{"compound": "elementary step Hf(NH3)Cl4* → Hf(NH3)Cl3* + Cl* at the Hf/N-terminated (100) surface of HfN", "method": "optB88-vdW//rev-vdW-DF2", "remark": "the same calculation in rev-vdW-DF2 missed its lab check", "activation barrier from the adsorbed reactant [eV]": 0.90}
{"compound": "diamond cubic Si", "space_group": "Fd-3m", "system": "Sb on Si's site next to interstitial Si, net spin 1 μB at charge +2 and 0 μB at charge +1", "method": "r2SCAN meta-GGA", "remark": "it has rearranged away from the named sites; the pair isn't bound at some charges; such values missed their lab check", "relaxation energy (charge +2, from the geometry of charge +1) [eV]": 0.18, "Huang Rhys factor (charge +2, from the geometry of charge +1)": 9.1, "effective phonon energy (charge +2, along the +2/+1 configuration coordinate) [meV]": 19, "relaxation energy (charge +1, from the geometry of charge +2) [eV]": 0.15, "Huang Rhys factor (charge +1, from the geometry of charge +2)": 8.4, "effective phonon energy (charge +1, along the +2/+1 configuration coordinate) [meV]": 18}
{"compound": "CH3CH2C* dissociation to CH3CHC* and H* on C54-phase TiSi2(131) with mixed Si/Ti termination (indexed with a < b < c)", "method": "RPBE//rev-vdW-DF2", "activation barrier from the adsorbed reactant [eV]": 0.57}
{"compound": "the reaction Ir(Me-amd)(CO)2* + O* → Ir(CH3NC(CH3)NCH2)(CO)2* + OH* on Ir(111) precovered with 7.4 O per nm²", "system": "1.61 nm² cell, Me-amd: N,N'-dimethylacetamidinate", "method": "RPBE//rev-vdW-DF2", "remark": "the clean surface's cell may differ in width", "energy of the transition state less that on the clean surface, both relative to the gas [eV]": 1.95}
{"compound": "Zn(C2H5)2* on Zn-precovered Ru(0001), 15.7 Zn nm⁻²", "system": "cell cross-section 1.02 nm^2", "method": "RPBE//rev-vdW-DF2", "remark": "the same calculation in rev-vdW-DF2 missed its lab check on clean surfaces", "adsorption energy (negative if bound) [eV]": 0.48}
{"compound": "(101) surface of α-cristobalite SiO2 with 4.9 Q³ silanols/nm²", "system": "band of the antisymmetric deformation of CH3 bonded to N (12 modes per cell) at the reacting site before the step O-Mo(NMe2)3* → O-MoH(NMe2)2* + MeN=CH2 (earlier: Mo(NMe2)4 binds at O-H and loses NMe2 as HNMe2), supercell cross-section 1.6 nm²", "method": "r2SCAN+rVV10", "remark": "not checked against measurements", "infrared intensity (per cell, field normal to the surface) [km/mol]": 24}
{"compound": "gaseous SbH2(OtBu)⁺", "system": "doublet, cation of: (tert-butoxo)dihydridoantimony", "method": "ωB97X-D3(BJ)", "remark": "the ion is at best metastable", "Hirshfeld charge on the Sb atom [e]": 0.74, "Hirshfeld charge on each lone H on the central Sb [e]": 0.04, "Hirshfeld charge on the tert-butoxo ligand [e]": 0.17, "Hirshfeld spin population on the Sb atom": 0.54, "Hirshfeld spin population on each lone H on the central Sb": 0.09, "Hirshfeld spin population on the tert-butoxo ligand": 0.30}
{"compound": "shorted capacitor of tetragonal (P4mm) BaTiO3 (001) on SrO-ended SrRuO3(001) and under TiN(001)", "system": "17 cation planes thick, ending in TiO2, cubic perovskite SrRuO3 and rock-salt TiN strained to fit the film, abrupt single-domain model, polarized away from the top interface", "method": "LDA on r2SCAN+rVV10 geometries", "remark": "the same calculation in HSE06 missed its lab check; the top electrode is strained by up to 6.1%; sensitive to the k-mesh; sensitive to spin; a band edge is near the Fermi level in r2SCAN+rVV10, so carriers may spill into the film; electrons in the film probably pin an interface's barrier", "electron barrier (interface that the polarization points away from) [eV]": 0.01, "electron barrier (interface that the polarization points toward) [eV]": -0.04, "hole barrier (interface that the polarization points away from) [eV]": 1.77, "hole barrier (interface that the polarization points toward) [eV]": 1.82}
{"compound": "the gas-phase oxidative addition CuCp + CH3CH2I → Cu(C2H5)CpI", "method": "PBE0-D3(BJ)//ωB97X-D3(BJ)", "remark": "the same calculation in ωB97M-V missed its lab check on activation energies; backside and radical paths weren't searched", "activation enthalpy at 298 K (from separated reactants, singlet path) [kJ/mol]": -48.9}
{"compound": "the gas-phase protolysis W(OH)2F4 + H2O → W(OH)3F3 + HF", "method": "CCSD(T)//ωB97X-D3(BJ)", "remark": "the same calculation in ωB97M-V missed its lab check on transition metals' reaction enthalpies", "reaction enthalpy at 298 K [kJ/mol]": 15.5}
{"compound": "amorphous In-Zn-O with In:Zn = 1:3", "system": "O atom (bonded to 4 Zn; 3.16 Å from the defect) at an O vacancy with one H 4.1 Å away (charge -1; as H on metal; the missing O was bonded to 1 In and 3 Zn; the metals nearest to the vacant site are In at 1.4 Å, Zn at 1.8 Å, Zn at 2.1 Å, Zn at 2.7 Å and Zn at 3.3 Å)", "method": "r2SCAN meta-GGA", "remark": "not checked against measurements; a learned potential made the glass; it may ionize in a larger cell; metals trap two of the electrons, and in HSE06 such forms are almost never as stable as charge +1; without the cell's charged background, about 0.2 eV higher per unit of positive charge; with the core hole its sign may differ", "initial-state O 1s binding-energy shift (relative to its element's mean in the defect-free film) [eV]": -0.21, "initial-state O 1s binding-energy shift (relative to the same atom without the defect) [eV]": 0.10}
{"compound": "cyclo[C(O)CCH2CHCHCCHCH](ads) + O(ads) → cyclo[C(O)CCHCHCHCCHCH](ads) + OH(ads) on Rh(100)", "method": "optB88-vdW//rev-vdW-DF2", "remark": "the same calculation in rev-vdW-DF2 missed its lab check", "activation barrier from the separately adsorbed reactants [eV]": 0.99}
{"compound": "pre-reactive complex for the protonolysis reaction MoOCl4 + CH3CH2OH → MoO(CH3CH2O)Cl3 + HCl in the gas phase", "system": "singlet state", "method": "ωB97X-D3(BJ)", "Mo-Cl distance (bond that the reaction breaks) [Å]": 2.31, "Mo-Cl Mayer bond order (bond that the reaction breaks)": 1.03, "H-O distance (bond that the reaction breaks) [Å]": 0.97, "H-O Mayer bond order (bond that the reaction breaks)": 0.94, "Mo-O distance (bond that the reaction forms) [Å]": 2.39, "Mo-O Mayer bond order (bond that the reaction forms)": 0.24}
{"compound": "perovskite SrZrO3/BaZrO3 (111) superlattice", "system": "1 and 1 cation planes in turn, stress-free, space group Pmn21", "method": "DFT (PBEsol)", "remark": "not checked against measurements", "lowest zone-center optical phonon (40-atom cell, no LO-TO splitting) [cm-1]": 57, "highest zone-center optical phonon (40-atom cell, no LO-TO splitting) [cm-1]": 780}
{"compound": "GaSb", "system": "gallium antisite on the antimony site, μ_tot(q = -1) = 1 μB, μ_tot(q = -2) = 0 μB", "method": "HSE06 + one-dimensional multiphonon theory", "remark": "depends on the cell's size; other routes probably dominate; such values missed their lab check badly, and real capture can be far faster", "direct multiphonon capture cross-section at 300 K (electron capture at charge -1) [cm²]": 3.5e-21, "direct multiphonon capture cross-section at 150 K (electron capture at charge -1) [cm²]": 6e-24, "direct multiphonon capture cross-section at 450 K (electron capture at charge -1) [cm²]": 5e-20, "direct multiphonon capture coefficient at 300 K (electron capture at charge -1) [cm³/s]": 2.2e-13, "activation energy of the capture cross-section near 300 K (electron capture at charge -1) [eV]": 0.20}
{"compound": "layered hexagonal (held flat) BeO", "system": "stress-free", "method": "DFT-LDA", "remark": "the same calculation in HSE06 missed its lab check", "calculated band gap [eV]": 6.36}
{"compound": "cubic TiN", "space_group": "Fm-3m, No. 225", "system": "open step (edge ∥ [11-2]) on the (111) surface (Ti termination), monolayer-high unreconstructed step from the (243) vicinal surface, terrace width 8.9 Å, most stable edge termination in PBEsol for μ midway between the elemental limits, lowest-coordinated edge atom Ti (CN 3), N excess of 1 per step period over bulk plus terraces", "method": "RPBE on rescaled PBEsol geometries", "remark": "such dipoles came out smaller than the few measured ones", "step dipole moment per period (positive if it lowers the work function) [D]": 0.890}
{"compound": "alpha-Al2O3", "space_group": "R-3c", "system": "Ca on Al's site next to F on O's site, in its lowest form at each charge", "method": "DD-r2SCAN", "remark": "not checked against measurements", "relaxation volume (charge +1, Fermi level at the valence band top) [Å³]": 13.0, "relaxation volume (charge +1, Fermi level at the conduction band bottom) [Å³]": 21.1}
{"compound": "amorphous In-Ga-O with In:Ga = 1:2", "system": "O atom (bonded to 3 Ga at 1.88 to 1.91 Å), defect-free, melt-quenched sample 4", "method": "r2SCAN with semicore states", "remark": "such values missed their lab check; a learned potential made the glass", "quadrupole coupling C_Q of ¹⁷O [MHz]": 6.20}
{"compound": "C", "space_group": "Fd-3m", "system": "Cl on C's site, net spin 2 μB at charge +1 and 3 μB at charge 0", "method": "HSE06 hybrid DFT", "remark": "the spin is unsure; the carrier changes its orbital on the way; such barriers missed their lab check, and real ones can be far lower", "Marcus capture barrier (electron capture at charge +1) [eV]": 1.07, "Marcus capture barrier (hole capture at charge 0) [eV]": 1.16}
{"compound": "adsorbate-free Pt(111)", "system": "F atom (bonded to Pt of the surface) of adsorbed atomic F, at a coverage of 0.94/nm²", "method": "r2SCAN ΔSCF on r2SCAN+rVV10 geometries", "remark": "its lab check passed, but had no case like this", "core-level F 1s binding energy (from the Fermi level, calibrated to one measured line) [eV]": 681.34}
{"compound": "inward diffusion of F at the Cu(100) surface", "system": "1.7 F atoms/nm², from its most stable site on the surface to that 2.15 to 4.3 Å deep", "method": "RPBE + harmonic transition-state theory on rescaled rev-vdW-DF2 geometries and vibrations", "remark": "not checked against measurements; has an imaginary mode, so a lower structure may lie near; a lower route may have been missed; the saddle leads to a state with a displaced host atom", "log10 of the rate constant in s⁻¹ (200 °C)": -20.5, "log10 of the rate constant in s⁻¹ (300 °C)": -14.8, "log10 of the rate constant in s⁻¹ (400 °C)": -10.7}
{"compound": "otherwise H-covered Si(110)", "system": "reaction CH3* + H* → CH4(g) (recombinative desorption) at two top atoms that face each other across a trough (Si-CH3 and Ge-H), 1.25 nm² cell", "method": "transition-state theory on HSE06-D3(BJ)//r2SCAN+rVV10 with a CCSD(T) cluster correction", "remark": "r2SCAN+rVV10 missed its lab check on barriers", "log10 of the rate constant of crossing the barrier in s⁻¹ (from the start of the path, 400 °C)": -8.9, "log10 of the rate constant of crossing the barrier in s⁻¹ (from the start of the path, 600 °C)": -3.9, "log10 of the rate constant of crossing the barrier in s⁻¹ (from the start of the path, 800 °C)": -0.7, "log10 of the rate constant of crossing the barrier in s⁻¹ (from the start of the path, 1000 °C)": 1.5}
{"compound": "Co diffusion along the coincidence interface of Ir(111) with Ti-terminated TiN(111)", "system": "matched at 16:13 surface cells, rotated by 13.9°, TiN strained by 0.8% and 0.8%", "method": "r2SCAN meta-GGA", "remark": "this method missed its lab check; an idealized interface", "migration barrier of the pair of substitutional Co and a vacancy on Ir sites (along [-101]) [eV]": 2.55, "migration barrier of the pair of substitutional Co and a vacancy on Ir sites (along [1-21]) [eV]": 2.55}
{"compound": "Si3N4 on Si(111)", "system": "N atom (bonded to 1 H at 1.01 Å and 2 Si at 1.69 to 1.73 Å; 3.2 Å from the defect's centre; 5.0 Å into the amorphous Si3N4 from the other interface) at an N vacancy (charge 0; spin moment 1 μB; 4.2 Å into the amorphous Si3N4 from the interface) in a stack", "method": "PBEsol ΔSCF on HSE06 geometries", "remark": "atoms' shifts narrowly missed their lab check; one small model of the interface; the mean of any spin-split line; atoms move off their sites", "core-level N 1s binding-energy shift (relative to the same atom without the defect) [eV]": -1.89}
{"compound": "reaction AlH3(N(CH3)3)* → AlH2(N(CH3)3)* + H* on Al/Rh-terminated RhAl(110) precovered with 15.8 Rh per nm²", "system": "cell cross-section 1.01 nm^2", "method": "RPBE//rev-vdW-DF2", "remark": "the clean surface's value is doubtful", "energy of the transition state less that on the clean surface, both relative to the gas [eV]": -0.35}
{"compound": "aminated m-HfO2(001) carrying 3.8 μ2-NH2 and 3.8 μ2-OH per nm²", "system": "band of the bend of OH bonded to two Hf (the highest in wavenumber of 3 such; one mode per cell) at the reacting site after the step N-H* + MoO2Cl2 → N-MoO2Cl* + HCl, supercell cross-section 1.1 nm²", "method": "r2SCAN+rVV10", "remark": "such values missed their lab check in r2SCAN+rVV10; the product may have lower forms", "harmonic wavenumber [cm-1]": 1260, "harmonic wavenumber with D in place of H [cm-1]": 909}
{"compound": "t-phase ZrO2 (P42/nmc) with 6.25% Eu (cation-site basis) and 1.56% compensating O vacancies (O-site basis)", "system": "fully relaxed, single Zr30Eu2O63 SQS", "method": "DFT (PBEsol)", "remark": "the same calculation in r2SCAN+rVV10 missed its lab check", "mean static permittivity (at fixed strain)": 44.0, "lowest principal static permittivity (at fixed strain)": 23.2, "middle principal static permittivity (at fixed strain)": 52.8, "highest principal static permittivity (at fixed strain)": 56.0}
{"compound": "In-Ga-Zn oxide (amorphous, 3:1:1 metal atomic ratio)", "system": "In atom (bonded to 5 O and 1 H; to 6 O without the defect; 1.91 Å from the defect) at an O vacancy with one H 3.6 Å away (charge -1; as H on metal; the missing O was bonded to 2 In and 1 Zn; the metals nearest to the vacant site are In at 1.6 Å, In at 2.1 Å, In at 2.2 Å, Zn at 2.6 Å and Zn at 3.1 Å)", "method": "LAK on r2SCAN geometries", "remark": "such values missed their lab check, which had only other elements; a learned potential made the glass; it may ionize in a larger cell; metals trap two of the electrons, and in HSE06 such forms are almost never as stable as charge +1", "quadrupole coupling C_Q of ¹¹⁵In [MHz]": 285}
{"compound": "4H-SiC", "system": "substitutional boron on the carbon site neighboring substitutional chlorine on the carbon site, 4H polytype, charge -1, spin 1/2, on the hexagonal site of C and the quasi-cubic site of C, about C1 symmetry, nucleus: Cl with 3 Si at 2.20 to 2.45 Å, part of the defect, 2.45 Å from the atom with the most spin", "method": "HSE06 hybrid DFT", "quadrupole coupling eQVzz/h of ³⁵Cl [MHz]": 17.4, "field-gradient asymmetry η": 0.89, "net spin on the atom (in its Voronoi cell) [electrons]": 0.018, "net s spin on the atom (in its PAW sphere) [electrons]": 0.004, "net p spin on the atom (in its PAW sphere) [electrons]": 0.009, "net d spin on the atom (in its PAW sphere) [electrons]": 0.001}
{"compound": "triclinic Ge4SeS3", "space_group": "P-1, No. 2", "system": "arsenic interstitial, ordered phase of the alloy", "method": "r2SCAN+rVV10 with HSE06 band edges", "remark": "a lower state may be missing; a further charge may be stable", "highest stable charge [e]": 3, "lowest stable charge [e]": -1}
{"compound": "In-Ga-Zn oxide (amorphous, 2:3:1 metal atomic ratio)", "system": "In atom (bonded to 6 O; 3.49 Å from the defect) at an O vacancy holding two H (charge 0; as two H on metals; the missing O was bonded to 1 In, 2 Ga and 1 Zn; nearest metals Ga at 2.0 Å, Ga at 2.2 Å, In at 2.3 Å, Zn at 2.8 Å and Ga at 3.4 Å)", "method": "LAK on r2SCAN geometries", "remark": "such values missed their lab check, which had only other elements; a learned potential made the glass", "quadrupole coupling C_Q of ¹¹⁵In [MHz]": -253}